DFT results

| Formula | System | Functional | Remark | Nuclear quadrupole interaction constant C_Q(¹¹⁵In) [MHz] | EFG tensor asymmetry |
|---|---|---|---|---|---|
| low-density amorphous structure of InGaZnO4 at 5.53 grams per cubic centimetre | In atom (neighbours O at 2.02, 2.07, 2.12, 2.13 and 2.64 Å; nearest metal Zn at 3.03 Å; 2.85 Å from the defect) at interstitial H (charge +1; as a hydroxyl; nearest metals Ga at 2.3 Å, Ga at 2.3 Å, Zn at 2.5 Å, In at 2.9 Å and In at 3.0 Å) | HSE06 on r²SCAN geometries | such values missed their lab check, which had only other elements; a learned potential made the glass; includes a lasting rearrangement of the glass | -323 | 0.22 |
| amorphous 2:3:1 indium-gallium-zinc oxide | In atom (bonded to 5 O at 2.09 to 2.21 Å), pristine structure from quench run 1 | r2SCAN | such values missed their lab check, which had only other elements; a learned potential made the glass | 323 | 0.30 |